First-principles data

When a-Si₀.₅₉Mg₀.₄₁O₁.₅₉ is calculated with r2SCAN with HSE06's shift (remark: a learned potential made the glass), the calculated Tauc gap is 6.06 eV and the refractive index at 633 nm is 1.559.
We ran r2SCAN meta-GGA on a-Si₀.₅₁K₀.₂₈P₀.₁₆Li₀.₀₅O₁.₅₈₅ (remark: a learned potential made the glass) and found that its ε_s is 5.54.